Simulation summary

## orthorhombic CuCsO₂ (space group Cmcm, orthorhombic), biaxially strained by -0.75% in the (001) plane
TPSS results
remark: doubtful
hole mass (harmonic mean over directions): 3.521 m_e

## trigonal Mg₂SrP₂ (space group P3̄m1, trigonal)
PBE+D3(BJ) results
hole mass (harmonic mean over directions): 0.332 m_e